DFT results

Formula	Symmetry	Theory	Remark	Energy of mixing from Li2TaNbO6 and Na2TaNbO6 in the R3 structure [meV/atom]
NaLiTaNbO6	R3	SCAN	doubtful: it includes the strain energy of another functional's geometry	16.60